Pt3 Y7 (space group P63mc) was studied in r²SCAN, where its volumetric mass density equals 7.44 g cm⁻³, its energy relative to the most stable decomposition products equals 15 meV per atom, its cohesive energy of the solid equals 5.48 eV atom⁻¹ and its electronic density of states at the Fermi level N(E_F) equals 1.14 per eV per atom.

C3 N1 Zr4 (space group R-3m) was studied in GGA-PBEsol, where its volumetric mass density equals 6.88 g cm⁻³, its energy relative to the most stable decomposition products equals 10 meV per atom and its electronic density of states at the Fermi level N(E_F) equals 0.16 per eV per atom.

Within r2SCAN+rVV10, Dy3 Se2 Te1 (space group Immm) is found to have a volumetric mass density of 8.56 g cm⁻³ and an electronic density of states at the Fermi level N(E_F) of 0.485 per eV per atom.

Experiment gives Sr2Nb2O7 (Cmc21) a density of 5.206 g/cm³ (from XRD lattice parameters). Within r²SCAN, Sr2Nb2O7 (space group Cmc21) is found to have a volumetric mass density of 5.14 g cm⁻³, an energy relative to the most stable decomposition products of -9 meV per atom and a cohesive energy of the solid of 6.49 eV atom⁻¹.

B4 O11 Sc2 Sr2 (space group P-1) was studied in r²SCAN, where its volumetric mass density equals 3.65 g cm⁻³, its energy relative to the most stable decomposition products equals 0 meV per atom and its cohesive energy of the solid equals 6.73 eV atom⁻¹.

Within r²SCAN, Be15 Cu1 S16 (space group I-42m) is found to have a volumetric mass density of 2.52 g cm⁻³, an energy relative to the most stable decomposition products of 25 meV per atom and a cohesive energy of the solid of 4.51 eV atom⁻¹.

Measurements on Al1 Cu1 S4 Sn1 (α, cubic) find a density of 4.171 g/cm³ (calculated from X-ray cell). Within r2SCAN+rVV10, Al1 Cu1 S4 Sn1 (space group P4122) is found to have a volumetric mass density of 4.27 g cm⁻³, an energy relative to the most stable decomposition products of -20 meV per atom and a cohesive energy of the solid of 4.18 eV atom⁻¹.

In9 Ni2 (space group P6/mmm) was studied in r2SCAN+rVV10, where its volumetric mass density equals 7.00 g cm⁻³, its energy relative to the most stable decomposition products equals 49 meV per atom, its cohesive energy of the solid equals 3.12 eV atom⁻¹ and its electronic density of states at the Fermi level N(E_F) equals 0.24 per eV per atom.